Computed values

NH$_4$Be$_2$(BO$_3$)F$_2$ (ABBF) in #146
functional: r2SCAN+rVV10
N root mean square displacement (1D RMSD) at 0 K: 0.074 angstrom
H root mean square displacement (1D RMSD) at 0 K: 0.158 angstrom
Be root mean square displacement (1D RMSD) at 0 K: 0.060 angstrom
B root mean square displacement (1D RMSD) at 0 K: 0.053 angstrom
O root mean square displacement (1D RMSD) at 0 K: 0.057 angstrom
F root mean square displacement (1D RMSD) at 0 K: 0.069 angstrom

CsNi(CN)$_2$Br in #139
functional: DFT-r2SCAN
Cs root mean square displacement (1D RMSD) at 0 K: 0.061 angstrom
Ni root mean square displacement (1D RMSD) at 0 K: 0.047 angstrom
C root mean square displacement (1D RMSD) at 0 K: 0.066 angstrom
N root mean square displacement (1D RMSD) at 0 K: 0.072 angstrom
Br root mean square displacement (1D RMSD) at 0 K: 0.053 angstrom

ZrVP in Pnma
functional: DFT-r2SCAN
Zr root mean square displacement (1D RMSD) at 0 K: 0.032 angstrom
V root mean square displacement (1D RMSD) at 0 K: 0.038 angstrom
P root mean square displacement (1D RMSD) at 0 K: 0.043 angstrom

AgCuAl2Se4 in I-42m
functional: DFT-r2SCAN
Ag root mean square displacement (1D RMSD) at 0 K: 0.053 angstrom
Cu root mean square displacement (1D RMSD) at 0 K: 0.056 angstrom
Al root mean square displacement (1D RMSD) at 0 K: 0.053 angstrom
Se root mean square displacement (1D RMSD) at 0 K: 0.044 angstrom